Calculated properties

According to DFT (r2SCAN), Sr<sub>2</sub>MnTe<sub>2</sub>F<sub>2</sub> in P-4m2 has a largest spin moment on one atom of 4.409 μB.
According to DFT (r2SCAN), Cu<sub>3</sub>Mo<sub>2</sub>O<sub>9</sub> in P-1 has a calculated widest gap near the Fermi level of 0.849 eV and a calculated gap between filled and empty levels of 0.849 eV.
At the HSEsol level, the (100) surface of YWN3 in Ama2 (3.7 Å film) shows an ionization energy of 4.93 eV.
At the HISS level, the (11-20) surface of LaCo2 in P6/mmm (5.8 Å film) (remark: doubtful: the cells may be in different spin or electronic states, so their differences needn't come from the stated change) shows a net moment of 0.98 μB/atom.
According to HSEsol, SrIrSi in P2<sub>1</sub>3 has a density of states within about 0.4 eV of the Fermi level of 0.497 states/eV per atom.
According to DFT (r2SCAN), Ba<sub>2</sub>Mg<sub>5</sub>Ag<sub>5</sub> in Pmmm has an energy of formation of -0.19 eV/atom.
At the hybrid DFT (HSE06) level, the (001) surface of ScPd4As2 in P42/mnm (6.0 Å film) shows a work function of 4.38 eV.
At the MACE-MPA-0 (machine-learned potential) level, TaMo<sub>5</sub>Mn<sub>2</sub>Ru<sub>4</sub> in I4mm (remark: doubtful: the cell and its end members may not have kept one structure) shows an energy of mixing from Ta3MnRu2 and Mo3MnRu2 in the P4/mmm structure of 19.81 meV/atom.
At the hybrid DFT (HSE06) level, the (100) surface of SrGeV2O8 in C2/m (8.4 Å film) shows a calculated band gap of 2.44 eV.
According to HISS+SOC, a 2D sheet of PtPdTe<sub>3</sub>S in P3m1 (1-layer slab) (remark: doubtful) has a work function of 4.24 eV.
According to DFT (r2SCAN), Mg<sub>4</sub>Rh<sub>2</sub>SnGe in P-6m2 has an energy of formation of -0.47 eV/atom.
At the DFT (PBEsol) level, the Pd<sub>2</sub>AuAgSn<sub>4</sub>(10-10) surface in P-3m1 (d<sub>slab</sub> = 10.8 Å) shows a calculated band gap of 0.00 eV.
According to DFT (PBEsol), Nb<sub>2</sub>As<sub>3</sub> in C2/m has an energy of formation of -0.48 eV/atom.
At the hybrid DFT (HSE06) level, Ba substituting for Sr in CrB-type SrGe in Cmcm (1 in 16) shows a density of states within about 0.4 eV of the Fermi level of 0.280 states/eV per atom.
At the vdW-DF3-opt2 level, neutral antisite zirconium on the scandium sublattice (5-fold site) in Sc<sub>3</sub>ZrSb<sub>2</sub> in P-4m2 (simulation box of 24 atoms) shows a density of states within about 0.4 eV of the Fermi level of 0.884 states/eV per atom.
At the DFT (PBEsol) level, the Ni3Sn-type Ni<sub>3</sub>In(10-10) surface (d<sub>slab</sub> = 4.6 Å) shows a work function of 4.52 eV.
According to DFT (PBEsol), Ti<sub>3</sub>PdAl<sub>2</sub> in Cmmm has a density of states within about 0.2 eV of the Fermi level of 0.885 states/eV per atom, a shear modulus (Hill average) of 54.33 GPa, a Young's modulus (Hill average) of 143.8 GPa, a Poisson's ratio (Hill average) of 0.323, a longitudinal speed of sound in a polycrystal of 6.174 km/s and a transverse speed of sound in a polycrystal of 3.154 km/s.
According to DFT (r2SCAN), a neutral carbon vacancy defect in MgCo<sub>6</sub>GaC<sub>2</sub> in Fm-3m (40-atom supercell, referenced to the pure elements) has a defect formation energy of 0.98 eV.
At the DFT (r2SCAN) level, Ca<sub>2</sub>Au<sub>2</sub>Mg<sub>3</sub>ZnGa<sub>2</sub> in C2 shows an energy of formation of -0.50 eV/atom.
According to r2SCAN+D3(BJ), PbCdI4 in C2/m has a hole mass (harmonic mean over directions) of 0.981 m_e.
According to DFT (r2SCAN), a neutral thallium vacancy defect in Na<sub>2</sub>LiTlCl<sub>6</sub> in R3 (simulation box of 40 atoms) has a mean outward shift of the defect site's first shell of neighbours of -0.192 Å and a largest shift of a host atom of 0.618 Å.
At the SevenNet-0 (machine-learned potential) level, P substituting for Sb (site 3 of 3) in In2AsSb in Pm (1 in 6) shows a substitution energy of -0.13 eV.
At the MACE-MPA-0 (machine-learned potential) level, Ti<sub>4</sub>CuBi<sub>2</sub> in I4/mcm shows an energy of formation of -0.19 eV/atom.
At the TM level, the Ba<sub>2</sub>SbSnP(100) surface in P2<sub>1</sub>/m (d<sub>slab</sub> = 7.4 Å) shows an ionization energy of 2.93 eV.
According to DFT (r2SCAN), a neutral nitrogen self-interstitial in Cr<sub>2</sub>NbMoN<sub>4</sub> in P3m1 (simulation box of 32 atoms) (remark: doubtful) has a largest shift of a host atom of 0.724 Å.
According to r2SCAN+rVV10, CsCuAs in P-1 has a density of states within about 0.4 eV of the Fermi level of 0.596 states/eV per atom.
At the hybrid DFT (HSE06) level, Ca<sub>2</sub>PdAl<sub>3</sub> in P6<sub>3</sub>/mmc shows a calculated band gap of 0.00 eV.
According to DFT (r2SCAN), Fe<sub>5</sub>Co in P-1 has a density of states within about 0.4 eV of the Fermi level of 0.540 states/eV per atom, a spin polarisation near the Fermi level of -49.97 %, a shear modulus (Hill average) of 87.91 GPa, a Young's modulus (Hill average) of 227.9 GPa, a largest spin moment on one atom of 2.840 μB and a Poisson's ratio (Hill average) of 0.296.
At the DFT-LDA level, an iridium substitutional on germanium in GeS<sub>2</sub> in I-42d (1 of 10 replaced) (remark: doubtful) shows a calculated widest gap near the Fermi level of 0.403 eV. In the lab, undoped GeS2 (phase not stated) shows a band gap of 3.4 eV.
At the PET-OMAD-S (machine-learned potential) level, Y<sub>2</sub>Sc<sub>4</sub>InGaC<sub>2</sub> in I4/mmm shows a bulk modulus of 91 GPa.
According to HSE06+D3(BJ), a 2D sheet of InGeTe<sub>3</sub> in P-31m (1-layer slab) (remark: doubtful) has a hole mass (harmonic mean over directions) of 0.271 m_e.
At the r2SCAN+D3(BJ) level, SnGe<sub>2</sub>SSe<sub>5</sub> in Cm shows a bulk modulus of 37 GPa.